Calculated properties

Crystal & Symmetry & Method & Result \\
\hline
CaZnSi$_{2}$O$_{6}$ & #15 & r2SCAN meta-GGA & electron effective mass at 8° from c* 0.45 m₀; electron effective mass along b 0.52 m₀; conduction-band effective mass at 8° from the a axis 0.55 m₀ \\
potassium hypomanganate (K$_{3}$MnO$_{4}$) & #121 & r2SCAN+U & manganese electric field gradient (V$_{zz}$) 0.76 ×10²¹ V/m²; electric field gradient asymmetry η at the manganese nucleus 0.00; absolute value of the nuclear quadrupole coupling constant of manganese 6.09 MHz; max. NQR freq. (Mn) 1.83 MHz; oxygen electric field gradient (V$_{zz}$) 7.66 ×10²¹ V/m²; electric field gradient asymmetry η at the oxygen nucleus 0.27 \\